Simulation summary

Compound  Space group  Functional  Result
AgIn2NiBiSb  C2  BEEF-vdW  density of states within about 0.4 eV of the Fermi level 0.515 states/eV per atom; energy of mixing from AgIn2NiBi2 and AgIn2NiSb2 in the F222 structure -1.792 meV/atom
triclinic MoNi₅  P1̄, triclinic  PBEsol  density of states within about 0.4 eV of the Fermi level 1.030 states/eV per atom; highest zone-centre vibration of the computed cell 290.6 cm⁻¹
monoclinic Ba₃SrPd₄Ag₂  C2, monoclinic  PBEsol  density of states within about 0.4 eV of the Fermi level 0.443 states/eV per atom; shear modulus (Hill average) 20.42 GPa; Young's modulus (Hill average) 54.66 GPa; highest zone-centre vibration of the computed cell 154.8 cm⁻¹; energy of mixing from Sr2Pd2Ag and Ba2Pd2Ag in the Immm structure 2.287 meV/atom; Poisson's ratio (Hill average) 0.339
BaSr2ZrAl2O9  P-3m1  MS1  density of states within about 0.4 eV of the Fermi level 0.598 states/eV per atom
tetragonal Ti₂SiC  P4/mmm, tetragonal  SCAN  density of states within about 0.4 eV of the Fermi level 0.211 states/eV per atom
tetragonal Ta₄GaGe  I422, tetragonal  r²SCAN  density of states within about 0.4 eV of the Fermi level 0.529 states/eV per atom; highest zone-centre vibration of the computed cell 304.7 cm⁻¹
GaAl6Sb3As4  C2/m  r²SCAN  density of states within about 0.4 eV of the Fermi level 0.330 states/eV per atom
monoclinic NbTe₃Se₈  C2/m, monoclinic  LDA  density of states within about 0.4 eV of the Fermi level 0.395 states/eV per atom
tetragonal Cd₃Pt₂Au  P4/mmm, tetragonal  HSE06  density of states within about 0.4 eV of the Fermi level 0.225 states/eV per atom; highest zone-centre vibration of the computed cell 170.8 cm⁻¹
orthorhombic Sc₃Hf₂AlRh₆  Immm, orthorhombic  PBEsol  density of states within about 0.4 eV of the Fermi level 0.585 states/eV per atom
monoclinic SnPbSi₄C₂Ge₄  Cm, monoclinic  r2SCAN+SOC  density of states within about 0.4 eV of the Fermi level 0.049 states/eV per atom
trigonal Ga₅Al₃N₆As₂  P3m1, trigonal  HSEsol  density of states within about 0.4 eV of the Fermi level 0.081 states/eV per atom